Simulation summary

r2SCAN+rVV10 run on wurtzite ZnO:In with 8.33% cation-site substitution and 4.17% of cation sites vacant for charge compensation, fully relaxed, one Zn42In4O48 SQS, uniform switching through the layered hexagonal (P6_3/mmc) structure (remark: this method missed its lab check; real films switch at far lower fields) finished: intrinsic coercive field from the path's steepest slope (forward) = 11.6 MV/cm, intrinsic coercive field from the path's steepest slope (backward) = 11.8 MV/cm
hybrid DFT (HSE06) run on rutile (titanium(IV) oxide), Ti vacancy (V_Ti), spin state with total moment 1 μB for defect charge -1 and 0 μB for defect charge -2, metastable form of the defect at charge -2 (remark: one charge is never the lowest (negative U); depends on the cell's size; such energies were too low in their lab check) finished: vertical emission energy if radiative (electron capture at charge -1) = 0.16 eV, vertical photoionization energy (electron release from charge -2) = 3.27 eV
ωB97M-V/SMD//B3LYP-D4 run on aqueous Sc(OH)2(H2O)-NHSc(OH)2(H2O) + HF2⁻ reaction (Sc–N cleavage, ScN cluster model), microsolvated by 3 extra waters, 1 mol/L etchant, metal binds the entering ligand first (remark: this method missed its lab check; includes the metal's uptake of water; the metal may hold too few waters; forms with a further bridge, which can be much lower, were left out) finished: electronic energy of the second transition state relative to the separated reactants (Sc-F forms and Sc-O breaks) = -172.9 kJ/mol
one-shot HSE06 on r2SCAN+rVV10 orbitals and geometries run on unsupported 8-cation-layer HfO2 (101) slab cleaved from the centrosymmetric orthorhombic Pbcn phase, top and bottom surfaces each with 2 H2O added per 41 Å², Miller indices of the 4.9 × 5.7 × 5.2 Å cell (remark: not checked against measurements; the bare film is only metastable; sensitive to the arrangement of H) finished: change in ionisation energy from the bare film (from the bulk band edge, mean of both faces) = -0.10 eV